Calculated properties

Within DD-PBE0 on HSE06 geometries, a platinum-on-silicon substitution (Pt_Si) in 4H-carborundum (4H polytype, charge 0, spin 1, on the hexagonal site of Si, about Cs symmetry, nucleus: C with 3 Si at 1.85 to 1.86 Å and 1 Pt at 2.09 Å, 2.09 Å from the atom with the most spin) (remark: the ground state is unsure) is found to have an isotropic ¹³C hyperfine coupling a of 21.3 MHz, an axial ¹³C hyperfine coupling b (A∥ = a + 2b) of 10.2 MHz and a net spin on the atom (in its Voronoi cell) of 0.252 electrons.

Within DD-PBE0 on HSE06 geometries, a cobalt-on-silicon substitution (Co_Si) in sinoite (disilicon dinitride oxide) (charge +1, spin 3, about C1 symmetry, nucleus: Si with 1 O at 1.61 Å and 3 N at 1.71 to 1.76 Å, 3.22 Å from the atom with the most spin, mean of 2 alike) is found to have a net spin on the atom (in its Voronoi cell) of 0.005 electrons.

Within LAK on r²SCAN geometries, an O atom (bonded to 3 In and 1 Ga; 2.63 Å from the defect) at an O vacancy (charge +2; the missing O was bonded to 3 In and 1 Ga; nearest metals In at 2.2 Å, In at 2.3 Å, Ga at 2.4 Å, In at 2.5 Å and In at 3.3 Å) in amorphous phase of In-Ga-Zn-O with 2:1:1 cation stoichiometry (remark: such values missed their lab check; a learned potential made the glass) is found to have a quadrupole coupling C_Q of ¹⁷O of -2.75 MHz.

polar orthorhombic (Pca21) Hf0.5Zr0.5O2 with La on 6.25% of the cation sites and Ta on 6.25% of the cation sites ((001) film at 0% biaxial strain, one quasi-random Hf14Zr14La2Ta2O64 cell, uniform polarization reversal through the tetragonal structure) was studied in DFT-r2SCAN (remark: not checked against measurements), where its energy of the reversed state relative to the start, with the dopants left in place equals -7.4 meV per formula unit and its spontaneous polarization (half the charge switched along c) equals 48.6 μC/cm².